[PBEsol on rescaled r2SCAN geometries] an extra O atom in amorphous W2C, in one cell, at the most stable site, with nearby atoms W 2.07, W 2.08, W 2.12, W 2.14, W 2.19 Å away, without zero-point energy (remark: not checked against measurements; a learned potential made the glass): solution energy at the most stable site (per atom, from triplet O2 gas) = -2.05 eV